Computed values

RPA@PBEsol//r²SCAN+rVV10 run on CF2 adsorbed on hydroxylated α-cristobalite SiO2(101) with 4.9 single Si–OH groups per nm², associative (non-dissociative) adsorption at 0.61 nm⁻² (remark: not checked against measurements; at best metastable, as a reacted form is lower in r2SCAN+rVV10) finished: adsorption energy (negative if bound) = -0.25 eV
RPA@PBEsol//r²SCAN+rVV10 run on HCl adsorbed on Si(100)-(2×1), with one NH2 and one H on each dimer, and every NH2 on the same side of the row, coverage 0.85 per nm², intact (remark: not checked against measurements; at best metastable, as a reacted form is lower in r2SCAN+rVV10) finished: adsorption energy (negative if bound) = -0.15 eV
r²SCAN+rVV10//rev-vdW-DF2 run on MoO2Cl2 on the (110) surface of molybdenum precovered with 14.3 zinc atoms per nm², periodic surface cell of 1.12 square nanometres (remark: the same calculation in rev-vdW-DF2 missed its lab check on clean surfaces) finished: adsorption energy (negative if bound) = -1.79 eV
r²SCAN+rVV10//rev-vdW-DF2 run on cyclopentadiene molecule adsorbed on the (111) face of nickel (remark: the same calculation in rev-vdW-DF2 missed its lab check) finished: adsorption energy (negative if bound) = -1.86 eV, formation energy (against CH4(g) and H2(g)) = 4.91 eV